sodium gadolinium tetrafluoride (NaGdF₄) [I4₁/amd]
functional: PBE
net magnetic moment μ: 0.0 Bohr magnetons per atom

Bi3 O8 Rb3 [P3̄m1]
functional: r2SCAN
net magnetic moment μ: 0.0 Bohr magnetons per atom

Be1 Se4 Tl2 [I4̄2m]
functional: HSE06
theoretical bandgap: 1.0 eV

F4 Mo1 Sr1 [I4/mcm]
functional: r²SCAN+U
V/N: 16 Å³/atom